Simulation summary

[r2SCAN + T-matrix and Boltzmann transport] InAs, Mn-for-In substitution (Mn_In), charge state -1, 5 unpaired electrons, free-carrier scattering neglected, defect concentration 1 × 10²⁰ cm⁻³ (remark: this method missed its lab check on dopants that give free carriers; the defect's scattering is probably a little low; leaves out scattering by the defect's spin or reorientation; the change in the bonds probably reaches beyond the atoms calculated; the host's gap nearly or wholly closes in this functional): ⟨τph-def⁻¹⟩ at 0.5 THz = 0.058 ns⁻¹, ⟨τph-def⁻¹⟩ at 1 THz = 1.7 ns⁻¹, ⟨τph-def⁻¹⟩ at 1.5 THz = 17 ns⁻¹, ⟨τph-def⁻¹⟩ at 2 THz = 36 ns⁻¹